Simulation summary

With transition-state theory with Eckart tunneling on ωB97M-V//ωB97X-D3(BJ), we obtain for the gas-phase abstraction Ir(acac)(cod) + OH → Ir(CH3C(O)CHC(CH2)O)(cod) + H2O (acac: acetylacetonate, cod: 1,5-cyclooctadiene) (remark: not checked against measurements; part of the path wasn't followed, so the barrier may be higher; overstated, as the saddle lies below the reactants) a log10 of the rate constant in cm³ molecule⁻¹ s⁻¹ (100 °C, high-pressure limit) of -10.7, a log10 of the rate constant in cm³ molecule⁻¹ s⁻¹ (200 °C, high-pressure limit) of -11.4, a log10 of the rate constant in cm³ molecule⁻¹ s⁻¹ (300 °C, high-pressure limit) of -11.8 and a log10 of the rate constant in cm³ molecule⁻¹ s⁻¹ (400 °C, high-pressure limit) of -12.1.
Calculations on the gas-phase ligand exchange MoOCl4 + SiH3N(CH3)2 → MoO(N(CH3)2)Cl3 + SiH3Cl with transition-state theory with Eckart tunneling on PBE0-D3(BJ)//ωB97X-D3(BJ) (remark: not checked against measurements) yield a log10 of the rate constant in cm³ molecule⁻¹ s⁻¹ (100 °C, high-pressure limit) of -19.6, a log10 of the rate constant in cm³ molecule⁻¹ s⁻¹ (200 °C, high-pressure limit) of -19.0, a log10 of the rate constant in cm³ molecule⁻¹ s⁻¹ (300 °C, high-pressure limit) of -18.5 and a log10 of the rate constant in cm³ molecule⁻¹ s⁻¹ (400 °C, high-pressure limit) of -18.1.
Calculations on gas-phase CH3CH2I activation by Ru(CO)3 through oxidative addition to yield Ru(C2H5)I(CO)3 with transition-state theory with Eckart tunneling on PBE0-D3(BJ)//ωB97X-D3(BJ) (remark: the same calculation in ωB97M-V missed its lab check on rates; a lower saddle may exist; part of the path wasn't followed, so the barrier may be higher; overstated, as the saddle lies below the reactants; may be far slower at low pressure; backside and radical paths weren't searched) yield a log10 of the rate constant in cm³ molecule⁻¹ s⁻¹ (100 °C, high-pressure limit) of -9.6, a log10 of the rate constant in cm³ molecule⁻¹ s⁻¹ (200 °C, high-pressure limit) of -9.6, a log10 of the rate constant in cm³ molecule⁻¹ s⁻¹ (300 °C, high-pressure limit) of -9.9 and a log10 of the rate constant in cm³ molecule⁻¹ s⁻¹ (400 °C, high-pressure limit) of -10.6.
Calculations on the gas-phase protolysis Ir(MeCp)(chd) + HCOOH → Ir(HCOO)(chd) + MeCpH (MeCpH: 1-methylcyclopentadiene, chd: 1,3-cyclohexadiene) with transition-state theory with Eckart tunneling on PW6B95-D3(BJ)//ωB97X-D3(BJ) (remark: the same calculation in ωB97M-V missed its lab check on rates) yield a log10 of the rate constant in cm³ molecule⁻¹ s⁻¹ (100 °C, high-pressure limit) of -34.4, a log10 of the rate constant in cm³ molecule⁻¹ s⁻¹ (200 °C, high-pressure limit) of -30.4, a log10 of the rate constant in cm³ molecule⁻¹ s⁻¹ (300 °C, high-pressure limit) of -27.7 and a log10 of the rate constant in cm³ molecule⁻¹ s⁻¹ (400 °C, high-pressure limit) of -25.8.
With transition-state theory with Eckart tunneling on PBE0-D3(BJ)//ωB97X-D3(BJ), we obtain for the gas-phase protolysis AlH(CH3)2 + CH3OH → AlH(CH3O)(CH3) + CH4 (remark: the same calculation in ωB97M-V missed its lab check on rates; overstated, as the saddle lies below the reactants) a log10 of the rate constant in cm³ molecule⁻¹ s⁻¹ (100 °C, high-pressure limit) of -11.0, a log10 of the rate constant in cm³ molecule⁻¹ s⁻¹ (200 °C, high-pressure limit) of -11.6, a log10 of the rate constant in cm³ molecule⁻¹ s⁻¹ (300 °C, high-pressure limit) of -12.0 and a log10 of the rate constant in cm³ molecule⁻¹ s⁻¹ (400 °C, high-pressure limit) of -12.3.
Calculations on the bimolecular gas-phase abstraction step SiCl3 + TiCl4 → SiCl4 + TiCl3 with transition-state theory with Eckart tunneling on ωB97M-V//ωB97X-D3(BJ) (remark: not checked against measurements; overstated, as the saddle lies below the reactants) yield a log10 of the rate constant in cm³ molecule⁻¹ s⁻¹ (100 °C, high-pressure limit) of -14.6, a log10 of the rate constant in cm³ molecule⁻¹ s⁻¹ (200 °C, high-pressure limit) of -14.8, a log10 of the rate constant in cm³ molecule⁻¹ s⁻¹ (300 °C, high-pressure limit) of -14.8 and a log10 of the rate constant in cm³ molecule⁻¹ s⁻¹ (400 °C, high-pressure limit) of -14.8.
With transition-state theory with Eckart tunneling on PW6B95-D3(BJ)//ωB97X-D3(BJ), we obtain for the gas-phase reaction HfCpCl3 + SiH3NHSiH3 → Hf(N(SiH3)2)CpCl2 + HCl (second reactant: a molecular model of an imide bridge; surface modeled: silicon nitride) (remark: not checked against measurements) a log10 of the rate constant in cm³ molecule⁻¹ s⁻¹ (100 °C, high-pressure limit) of -26.3, a log10 of the rate constant in cm³ molecule⁻¹ s⁻¹ (200 °C, high-pressure limit) of -24.3, a log10 of the rate constant in cm³ molecule⁻¹ s⁻¹ (300 °C, high-pressure limit) of -22.9 and a log10 of the rate constant in cm³ molecule⁻¹ s⁻¹ (400 °C, high-pressure limit) of -21.9.
Calculations on the gas-phase oxygen transfer Pt(CH3)2(cod) + N2O → PtO(CH3)2(cod) + N2 (cod: 1,5-cyclooctadiene) with transition-state theory with Eckart tunneling on ωB97M-V//ωB97X-D3(BJ) (remark: this method missed its lab check on rates) yield a log10 of the rate constant in cm³ molecule⁻¹ s⁻¹ (100 °C, high-pressure limit) of -40.5, a log10 of the rate constant in cm³ molecule⁻¹ s⁻¹ (200 °C, high-pressure limit) of -34.6, a log10 of the rate constant in cm³ molecule⁻¹ s⁻¹ (300 °C, high-pressure limit) of -30.8 and a log10 of the rate constant in cm³ molecule⁻¹ s⁻¹ (400 °C, high-pressure limit) of -28.0.
With transition-state theory with Eckart tunneling on r2SCAN-D4//ωB97X-D3(BJ), we obtain for the gas-phase protolysis Ru(dmpd)2 + HCOOH → Ru(HCOO)(dmpd) + Hdmpd (Hdmpd: 2,4-dimethyl-1,3-pentadiene, dmpd: 2,4-dimethylpentadienyl) (remark: the same calculation in ωB97M-V missed its lab check on rates; part of the path wasn't followed, so the barrier may be higher) a log10 of the rate constant in cm³ molecule⁻¹ s⁻¹ (100 °C, high-pressure limit) of -17.9, a log10 of the rate constant in cm³ molecule⁻¹ s⁻¹ (200 °C, high-pressure limit) of -17.3, a log10 of the rate constant in cm³ molecule⁻¹ s⁻¹ (300 °C, high-pressure limit) of -16.8 and a log10 of the rate constant in cm³ molecule⁻¹ s⁻¹ (400 °C, high-pressure limit) of -16.5.
With transition-state theory with Eckart tunneling on PW6B95-D3(BJ)//ωB97X-D3(BJ), we obtain for the gas-phase silylation Cu(P(CH3)3)Cp + SiH4 → Cu(P(CH3)3)(SiH3) + CpH (remark: not checked against measurements) a log10 of the rate constant in cm³ molecule⁻¹ s⁻¹ (100 °C, high-pressure limit) of -29.7, a log10 of the rate constant in cm³ molecule⁻¹ s⁻¹ (200 °C, high-pressure limit) of -26.3, a log10 of the rate constant in cm³ molecule⁻¹ s⁻¹ (300 °C, high-pressure limit) of -24.0 and a log10 of the rate constant in cm³ molecule⁻¹ s⁻¹ (400 °C, high-pressure limit) of -22.4.
Calculations on the gas-phase silylation reaction AlF3 + SiHCl3 → Al(SiCl3)F2 + HF with transition-state theory with Eckart tunneling on ωB97M-V//ωB97X-D3(BJ) (remark: not checked against measurements) yield a log10 of the rate constant in cm³ molecule⁻¹ s⁻¹ (100 °C, high-pressure limit) of -37.9, a log10 of the rate constant in cm³ molecule⁻¹ s⁻¹ (200 °C, high-pressure limit) of -32.8, a log10 of the rate constant in cm³ molecule⁻¹ s⁻¹ (300 °C, high-pressure limit) of -29.5 and a log10 of the rate constant in cm³ molecule⁻¹ s⁻¹ (400 °C, high-pressure limit) of -27.2.
Calculations on the gas-phase reaction WCl5 + cyclo[CH2SiH2CH2SiH2] → W(CH2SiH2CH2SiH2Cl)Cl4 (second reactant: a molecular model of a carbosilane ring of two Si; surface modeled: a low-k organosilicate) with transition-state theory with Eckart tunneling on r2SCAN-D4//ωB97X-D3(BJ) (ωB97X-V for some structures) (remark: not checked against measurements; strong spin-orbit coupling is left out) yield a log10 of the rate constant in cm³ molecule⁻¹ s⁻¹ (100 °C, high-pressure limit) of -26.1, a log10 of the rate constant in cm³ molecule⁻¹ s⁻¹ (200 °C, high-pressure limit) of -23.8, a log10 of the rate constant in cm³ molecule⁻¹ s⁻¹ (300 °C, high-pressure limit) of -22.2 and a log10 of the rate constant in cm³ molecule⁻¹ s⁻¹ (400 °C, high-pressure limit) of -21.0.
With transition-state theory with Eckart tunneling on PW6B95-D3(BJ)//ωB97X-D3(BJ), we obtain for the gas-phase ligand-exchange reaction Pt(CH3)2(CO)2 + SiH2Cl2 → Pt(CH3)Cl(CO)2 + SiH2ClCH3 (remark: not checked against measurements; part of the path wasn't followed, so the barrier may be higher) a log10 of the rate constant in cm³ molecule⁻¹ s⁻¹ (100 °C, high-pressure limit) of -38.6, a log10 of the rate constant in cm³ molecule⁻¹ s⁻¹ (200 °C, high-pressure limit) of -33.8, a log10 of the rate constant in cm³ molecule⁻¹ s⁻¹ (300 °C, high-pressure limit) of -30.6 and a log10 of the rate constant in cm³ molecule⁻¹ s⁻¹ (400 °C, high-pressure limit) of -28.4.
Calculations on the gas-phase ligand-exchange reaction MoI4 + Si2H6 → MoHI3 + SiH3SiH2I with transition-state theory with Eckart tunneling on PBE0-D3(BJ)//ωB97X-D3(BJ) (ωB97X-V for some structures) (remark: not checked against measurements) yield a log10 of the rate constant in cm³ molecule⁻¹ s⁻¹ (100 °C, high-pressure limit) of -22.6, a log10 of the rate constant in cm³ molecule⁻¹ s⁻¹ (200 °C, high-pressure limit) of -20.8, a log10 of the rate constant in cm³ molecule⁻¹ s⁻¹ (300 °C, high-pressure limit) of -19.6 and a log10 of the rate constant in cm³ molecule⁻¹ s⁻¹ (400 °C, high-pressure limit) of -18.8.
With transition-state theory with Eckart tunneling on PW6B95-D3(BJ)//ωB97X-D3(BJ), we obtain for the gas-phase ligand-exchange reaction WCl5 + SiH2Cl2 → WHCl4 + SiHCl3 (remark: not checked against measurements; strong spin-orbit coupling is left out) a log10 of the rate constant in cm³ molecule⁻¹ s⁻¹ (100 °C, high-pressure limit) of -22.2, a log10 of the rate constant in cm³ molecule⁻¹ s⁻¹ (200 °C, high-pressure limit) of -20.7, a log10 of the rate constant in cm³ molecule⁻¹ s⁻¹ (300 °C, high-pressure limit) of -19.7 and a log10 of the rate constant in cm³ molecule⁻¹ s⁻¹ (400 °C, high-pressure limit) of -19.0.
Calculations on the gas-phase reaction HfCl4 + cyclo[OSiH2OSiH2OSiH2] → Hf(OSiH2OSiH2OSiH2Cl)Cl3 (second reactant: a molecular model of a siloxane ring of three Si; surface modeled: silica) with transition-state theory with Eckart tunneling on ωB97M-V//ωB97X-D3(BJ) (remark: not checked against measurements) yield a log10 of the rate constant in cm³ molecule⁻¹ s⁻¹ (100 °C, high-pressure limit) of -20.5, a log10 of the rate constant in cm³ molecule⁻¹ s⁻¹ (200 °C, high-pressure limit) of -19.2, a log10 of the rate constant in cm³ molecule⁻¹ s⁻¹ (300 °C, high-pressure limit) of -18.3 and a log10 of the rate constant in cm³ molecule⁻¹ s⁻¹ (400 °C, high-pressure limit) of -17.6.
With transition-state theory with Eckart tunneling on PW6B95-D3(BJ)//ωB97X-D3(BJ), we obtain for the gas-phase reaction Si(CH3)3(N(CH3)2) + B(OH)(OSiH3)2 → Si(CH3)3(OB(OSiH3)2) + HN(CH3)2 (second reactant: a molecular model of boron's hydroxyl; surface modeled: silica) (remark: not checked against measurements; part of the path wasn't followed, so the barrier may be higher) a log10 of the rate constant in cm³ molecule⁻¹ s⁻¹ (100 °C, high-pressure limit) of -22.4, a log10 of the rate constant in cm³ molecule⁻¹ s⁻¹ (200 °C, high-pressure limit) of -21.2, a log10 of the rate constant in cm³ molecule⁻¹ s⁻¹ (300 °C, high-pressure limit) of -20.3 and a log10 of the rate constant in cm³ molecule⁻¹ s⁻¹ (400 °C, high-pressure limit) of -19.8.
Calculations on the gas-phase protolysis Cu(acac)2 + HI → Cu(acac)I + Hacac (Hacac: acetylacetone (enol), acac: acetylacetonate) with transition-state theory with Eckart tunneling on ωB97M-V//ωB97X-D3(BJ) (remark: this method missed its lab check on rates; overstated, as the saddle lies below the reactants) yield a log10 of the rate constant in cm³ molecule⁻¹ s⁻¹ (100 °C, high-pressure limit) of -13.9, a log10 of the rate constant in cm³ molecule⁻¹ s⁻¹ (200 °C, high-pressure limit) of -13.9, a log10 of the rate constant in cm³ molecule⁻¹ s⁻¹ (300 °C, high-pressure limit) of -13.9 and a log10 of the rate constant in cm³ molecule⁻¹ s⁻¹ (400 °C, high-pressure limit) of -13.9.
With transition-state theory with Eckart tunneling on ωB97M-V//ωB97X-D3(BJ), we obtain for the gas-phase reaction CH3C(O)OH + Si(O)(OSiH3)3 → CH2C(O)OH + Si(OH)(OSiH3)3 (second reactant: a molecular model of a non-bridging oxygen, which is an Si-O radical; surface modeled: silica) (remark: not checked against measurements; overstated, as the saddle lies below the reactants) a log10 of the rate constant in cm³ molecule⁻¹ s⁻¹ (100 °C, high-pressure limit) of -15.8, a log10 of the rate constant in cm³ molecule⁻¹ s⁻¹ (200 °C, high-pressure limit) of -16.0, a log10 of the rate constant in cm³ molecule⁻¹ s⁻¹ (300 °C, high-pressure limit) of -16.1 and a log10 of the rate constant in cm³ molecule⁻¹ s⁻¹ (400 °C, high-pressure limit) of -16.1.
With transition-state theory with Eckart tunneling on PW6B95-D3(BJ)//ωB97X-D3(BJ), we obtain for the gas-phase addition of H2 to VOCl3 to form VH(OH)Cl3 (remark: not checked against measurements; may be far slower at low pressure) a log10 of the rate constant in cm³ molecule⁻¹ s⁻¹ (100 °C, high-pressure limit) of -38.4, a log10 of the rate constant in cm³ molecule⁻¹ s⁻¹ (200 °C, high-pressure limit) of -33.1, a log10 of the rate constant in cm³ molecule⁻¹ s⁻¹ (300 °C, high-pressure limit) of -29.5 and a log10 of the rate constant in cm³ molecule⁻¹ s⁻¹ (400 °C, high-pressure limit) of -26.9.
With transition-state theory with Eckart tunneling on PW6B95-D3(BJ)//ωB97X-D3(BJ), we obtain for gas-phase CH3OH activation by Co(CO)2(NO) through oxidative addition to yield CoH(CH3O)(CO)2(NO) (remark: the same calculation in ωB97M-V missed its lab check on rates; spin-contaminated; may be far slower at low pressure) a log10 of the rate constant in cm³ molecule⁻¹ s⁻¹ (100 °C, high-pressure limit) of -34.5, a log10 of the rate constant in cm³ molecule⁻¹ s⁻¹ (200 °C, high-pressure limit) of -30.3, a log10 of the rate constant in cm³ molecule⁻¹ s⁻¹ (300 °C, high-pressure limit) of -27.5 and a log10 of the rate constant in cm³ molecule⁻¹ s⁻¹ (400 °C, high-pressure limit) of -25.5.
With transition-state theory with Eckart tunneling on PBE0-D3(BJ)//ωB97X-D3(BJ), we obtain for the gas-phase reaction Hf(MeCp)2(CH3)2 + Si(NH2)4 → Hf(NHSi(NH2)3)(MeCp)(CH3)2 + MeCpH (second reactant: a molecular model of an amino group; surface modeled: silicon nitride; MeCpH: 1-methylcyclopentadiene) (remark: not checked against measurements; another of the model's groups binds in the highest saddle, which may lie too low) a log10 of the rate constant in cm³ molecule⁻¹ s⁻¹ (100 °C, high-pressure limit) of -26.7, a log10 of the rate constant in cm³ molecule⁻¹ s⁻¹ (200 °C, high-pressure limit) of -24.6, a log10 of the rate constant in cm³ molecule⁻¹ s⁻¹ (300 °C, high-pressure limit) of -23.2 and a log10 of the rate constant in cm³ molecule⁻¹ s⁻¹ (400 °C, high-pressure limit) of -22.1.
Calculations on the gas-phase abstraction Ru(C2H5)Cp(CO)2 + OH → Ru(C2H4)Cp(CO)2 + H2O with transition-state theory with Eckart tunneling on PW6B95-D3(BJ)//ωB97X-D3(BJ) (remark: not checked against measurements; overstated, as the saddle lies below the reactants) yield a log10 of the rate constant in cm³ molecule⁻¹ s⁻¹ (100 °C, high-pressure limit) of -11.3, a log10 of the rate constant in cm³ molecule⁻¹ s⁻¹ (200 °C, high-pressure limit) of -11.7, a log10 of the rate constant in cm³ molecule⁻¹ s⁻¹ (300 °C, high-pressure limit) of -11.9 and a log10 of the rate constant in cm³ molecule⁻¹ s⁻¹ (400 °C, high-pressure limit) of -12.0.
With transition-state theory with Eckart tunneling on ωB97M-V//ωB97X-D3(BJ), we obtain for the gas-phase reaction CH3CH2OH + SiF(OSiH3)3 → HF + Si(OSiH3)3(OCH2CH3) (second reactant: a molecular model of a fluoride; surface modeled: silica) (remark: not checked against measurements) a log10 of the rate constant in cm³ molecule⁻¹ s⁻¹ (100 °C, high-pressure limit) of -27.0, a log10 of the rate constant in cm³ molecule⁻¹ s⁻¹ (200 °C, high-pressure limit) of -24.7, a log10 of the rate constant in cm³ molecule⁻¹ s⁻¹ (300 °C, high-pressure limit) of -23.2 and a log10 of the rate constant in cm³ molecule⁻¹ s⁻¹ (400 °C, high-pressure limit) of -22.1.